CoGa(BO3)2 (R-3), at 600 K; r2SCAN+U; median heat-carrier MFP 34 nm; median heat-carrier speed 4.9 km s⁻¹; median heat-carrier lifetime 6.0 ps
strontium magnesium bismuth fluoride SrMgBiF (P4/nmm), calculated at 300 K; r2SCAN+rVV10; median heat-carrier MFP 15 nm; median heat-carrier speed 1.7 km s⁻¹; median heat-carrier lifetime 11 ps
copper magnesium chromium selenide CuMgCr4Se8 (F-43m), calculated at 300 K; r2SCAN meta-GGA; median heat-carrier MFP 97 nm; median heat-carrier speed 2.1 km s⁻¹; median heat-carrier lifetime 32 ps
GeTe2 (I-42d), calculated at 300 K; r2SCAN+rVV10; median heat-carrier MFP 15 nm; median heat-carrier speed 1.3 km s⁻¹; median heat-carrier lifetime 12 ps
Y2Te3 (C2/m), at 600 K; r2SCAN+rVV10; median heat-carrier MFP 25 nm; median heat-carrier speed 1.7 km s⁻¹; median heat-carrier lifetime 12 ps
FeGeMoO6 (P42nm), calculated at 300 K; r2SCAN+U; median heat-carrier MFP 56 nm; median heat-carrier speed 4.1 km s⁻¹; median heat-carrier lifetime 11 ps
gold gallium chromium sulfide AuGaCr4S8 (F-43m), calculated at 600 K; r2SCAN meta-GGA; median heat-carrier MFP 7.7 nm; median heat-carrier speed 2.4 km s⁻¹; median heat-carrier lifetime 3.3 ps
Sc2S3 (Fddd), at 600 K; r2SCAN meta-GGA; median heat-carrier MFP 26 nm; median heat-carrier speed 3.3 km s⁻¹; median heat-carrier lifetime 5.8 ps